Calculated properties

According to ωB97M-V/C-PCM//B3LYP-D4 with no outer waters, the aqueous equilibrium [ScCl(H2O)5]²⁺ + Cl⁻ ⇌ [ScCl2(H2O)5]⁺ (remark: the same calculation in ωB97M-V/SMD missed its lab check) has a log K for binding at 25 °C of 5.9.
At the r2SCAN-D4/SMD//B3LYP-D4 with no outer waters level, [Ir(H2O)6]³⁺ + C6H4N3⁻ ⇌ [Ir(C6H5N3)(OH)(H2O)4]²⁺ + H2O in water (ligand, in any protonation state: benzotriazole) (remark: the same calculation in ωB97M-V/SMD missed its lab check; the method's mean absolute error on like measurements is 10.1 log units) shows a log K for binding at 25 °C of 27.3.